Simulation summary

1. NaPt2Cu3 in P6/mmm: r2SCAN bulk modulus 128 GPa
2. magnesium cyanamide (MgCN2) in R-3m, ISPIN = 1: r2SCAN+rVV10 bulk modulus 109 GPa
3. TaRuSb in F-43m: r2SCAN+rVV10 bulk modulus 197 GPa
4. BaAuSi in P6_3/mmc: r2SCAN bulk modulus 61 GPa
5. Ni2MnSi in Fm-3m: r2SCAN bulk modulus 195 GPa
6. LuNiAl2 in Cmcm: PBE bulk modulus 99 GPa
7. TiFeH2 in Cmmm: PBE bulk modulus 166 GPa
8. PbCdS2 in R-3m: r2SCAN+rVV10 bulk modulus 72 GPa